Formula & System & Method & Remark & ⁶⁹Ga principal hyperfine coupling constant (smallest in magnitude) [MHz] & Intermediate-magnitude principal value of the ⁶⁹Ga hyperfine tensor [MHz] & Gallium-69 hyperfine parameter along the principal axis of strongest coupling [MHz] \\
\hline
GaN & calcium-for-gallium substitution complexed with a calcium-for-gallium substitution (Ca_Ga–Ca_Ga), charge -1, spin 1/2, about Cs symmetry, nucleus: Ga with 4 N at 1.91 to 1.94 Å, 1.91 Å from the atom with the most spin, mean of 2 alike & HSE06 & the isotropic part lacks core polarization & -95.6 & -97.4 & -101 \\